- polar o-phase (Pca21) Hf<sub>0.5</sub>Zr<sub>0.5</sub>O<sub>2</sub> (111) layer between two grounded Ir (111) contacts, 6 cation planes thick, ordered alloy, fcc Ir strained to fit the film, abrupt single-domain model, polarization counted from cubic fluorite, with 1/2 O added for each outermost cation at its top interface, polarized away from the top interface: RPBE on r2SCAN+rVV10 geometries (remark: not checked against measurements; includes any change in the interface's reconstruction) uncorrected change in energy on oxygen uptake by the stoichiometric interface, with O<sub>2</sub> at 0 K as reference -1.06 eV per O added
- amorphous gallium zinc oxide with an atomic Ga:Zn ratio of 1:5, Zn atom (bonded to 4 O; 2.77 Å from the defect) at interstitial H (charge -1; as a hydroxyl; nearest metals Zn at 2.3 Å, Zn at 2.5 Å, Zn at 2.8 Å, Zn at 3.0 Å and Zn at 3.4 Å): HSE06 on r2SCAN geometries (remark: such values missed their lab check; a learned potential made the glass; metals trap two of the electrons, and in HSE06 such forms are almost never as stable as charge +1; includes a lasting rearrangement of the glass) nuclear quadrupole coupling constant C_Q of ⁶⁷Zn 24.9 MHz